Simulation summary

alpha-Ge, (111) surface plane, 16.4 Å film with H-terminated surfaces by LDA => conduction band minimum below the vacuum level 3.4 eV
hexagonal Ag1 Au2 Pd1 in No. 187, (11-20) surface plane, slab thickness = 5.8 Å by EAM (force field) => specific surface energy 1.3 J m⁻²
AuCd in R-3m, neutral Au vacancy, 32-atom cell, Au-rich by PBEsol => energy of formation 0.5 eV
Y3BiO4SeS in Amm2 by TPSS => directional harmonic mean hole mass ⟨1/mh*⟩⁻¹ 1.259 m₀
stishovite (SiO2) in No. 136, (001) surface plane, slab thickness = 5.4 Å by RPBE => conduction band minimum below the vacuum level 3.5 eV; vs measured: SiO2 (phase not stated): electron affinity 0.9 eV
orthorhombic O4 Ti1 Zr1 in No. 31, (100) surface plane, slab thickness = 5.8 Å by HSE06+D3(BJ) => ionization potential 8.6 eV
orthorhombic Nb1 V1 in No. 65, (100) surface plane, slab thickness = 6.4 Å by PBE => mean nearest-neighbour distance 2.582 angstrom, film thickness (nucleus to nucleus) 4.737 angstrom, minimum atomic pair distance r_min 2.491 angstrom
Nb, (110)-oriented film, ~9 Å thick, outermost Nb replaced by Ag by LDA => mean density of states in a window of roughly ±0.2 eV centred on EF 1.029 states/eV per atom
GeSi9C2 in Cm, In substituting for Si (site 4 of 9), 1 in 18 by PET-OMAD-S (machine-learned potential) => energy of substitution 1.5 eV
tetragonal Ca1 N2 in No. 139 by PBEsol => mean density of states in a window of roughly ±0.2 eV centred on EF 0.448 states/eV per atom, average vF 5.439 10⁵ m/s
CsCl-type AuZn, neutral Au vacancy, 32-atom supercell by r2SCAN => mean density of states in a window of roughly ±0.4 eV centred on EF 0.233 states/eV per atom
perovskite LaScO3, (100) surface plane, slab thickness = 8.6 Å by PBEsol => mean nearest-neighbour distance 2.106 angstrom, film thickness (nucleus to nucleus) 7.476 angstrom, minimum atomic pair distance r_min 1.986 angstrom
orthorhombic Ge1 Hf1 Te4 in No. 36, (110) surface plane, slab thickness = 7.7 Å by PBEsol => specific surface energy 0.6 J m⁻²
tetragonal Al1 As3 In4 P2 in No. 119, (100) surface plane, slab thickness = 6.3 Å by r²SCAN+D3(BJ) => conduction band minimum below the vacuum level 4.6 eV
monoclinic Bi1 O4 P1 Se4 Ta2 in No. 8 by PBEsol => enthalpy of mixing ΔH_mix from the Pm end members BiTaO2Se2 and PTaO2Se2 -19.48 meV per atom
hexagonal Al5 W1 in No. 182, (10-10) surface plane, slab thickness = 4.3 Å by revPBE => mean density of states in a window of roughly ±0.2 eV centred on EF 0.688 states/eV per atom